crystal & space group & functional & volume [Å³ per atom] \\
\hline
Zr$_3$IrGa$_5$ & P$\bar{6}$2m, hexagonal & DFT (r2SCAN) & 17.3 \\
LiPd$_5$Se & P4/mmm, tetragonal & DFT (r2SCAN) & 15.6 \\